Calculated properties

ScAl (Pm-3m), Mg migration by the vacancy mechanism, on Al's site, paired with a vacancy of Al by RPBE on r2SCAN geometries (remark: not checked against measurements; the whole cell distorts, so it may depend on the cell's size; an upper bound; activation energies built on it missed their lab check) → migration barrier in all three dimensions 2.55 eV, energy of the highest solute–vacancy exchange transition state above the lowest-energy solute–vacancy pair 2.18 eV
polar orthorhombic (Pca21) HfO2 with Ce on 6.25% of the cation sites, (001) film at +1% biaxial strain, one quasi-random Hf30Ce2O64 cell, uniform polarization reversal through the tetragonal structure by HSE06 on r2SCAN+rVV10 geometries (remark: not checked against measurements; the tetragonal structure is distorted) → activation barrier for ferroelectric switching 69.2 meV per formula unit